First-principles data

PBEsol predicts that Nb substituting for V (14-fold site) in V8W (I4/mmm) (1 in 24) has a density of states within about 0.4 eV of the Fermi level of 1.429 states/eV per atom.
r2SCAN gives the (110) surface of YAlO3 (Pmc21) (11.8 Å film) a surface energy of 1.58 J/m2.
HISS predicts that a (010)-oriented slab of Bi5Sb7 (film thickness ca. 13 Å, Miller–Bravais indices {11-20} in the underlying hexagonal lattice) has an electron affinity of 4.27 eV.
r2SCAN predicts that ThRhSb(110) (F-43m, no. 216) (7.0 Å slab) has a work function of 3.41 eV.
MACE-MPA-0 (machine-learned potential) predicts that Co3Cu5 (R-3m, no. 166) has a bulk modulus of 155 GPa.
r2SCAN gives a neutral Al vacancy (next to 6 Al, 3 W and 3 Zr) in Zr3W3Al2C4 (P3m1) (48-atom cell) a density of states within about 0.4 eV of the Fermi level of 0.475 states/eV per atom.
PBEsol predicts that Pd2Mn3Ni2 (Fmm2, no. 42) (remark: doubtful) has a density of states within about 0.4 eV of the Fermi level of 1.349 states/eV per atom, a spin polarisation near the Fermi level of -19.23 % and a largest spin moment on one atom of 3.420 μB.
HSE06 predicts that Sb4Te3 (R-3m, no. 166) has a theoretical gap between filled and empty levels of 0.082 eV.
PBEsol predicts that the neutral Rh vacancy (V_Rh) in Rh2InP (Pmmn, no. 59) (32-site supercell, all Δμ = 0 relative to the elemental phases) has a formation energy of 1.79 eV.
HSE06 predicts that In3Te (Pnma, no. 62) (remark: doubtful: it includes the strain energy of another functional's geometry) has a formation energy of -0.13 eV/atom.
r2SCAN gives the (110) surface of MgLa2O4 (Cmce) (5.0 Å film) a theoretical smallest direct gap of 3.412 eV.
MS1 predicts that Ag2Cr2SiS6 (C2/m, no. 12) (remark: not the ground state) has a theoretical band gap of 1.09 eV.
r2SCAN+D3(BJ) gives a 2D form of VSb3Se8 (R-3m, no. 166) (layer count 2) a largest spin moment on one atom of 1.824 μB.
r2SCAN+D3(BJ) gives a sheet of Ga2SeS (R3m) (1 layer) a hole mass (harmonic mean over directions) of 3.128 m_e.
r2SCAN gives La-site Gd (Gd_La) in LaCuO3 (R-3c, no. 167) (1 in every 8 substituted) a substitution energy of 0.44 eV.
HSE06 predicts that Cu3In(100) (I4/mmm, no. 139) (3.8 Å slab) (remark: doubtful: it includes the strain energy of another functional's geometry) has a surface energy of 1.10 J/m2.